[LMBJ] La2NiPtO6 (C2/m), spins parallel: maximum local spin moment = 1.741 μ_B
[r2SCAN+rVV10] trigonal Mo4SeTe7 (P3m1): average volume per atom = 25.1 Å^3/atom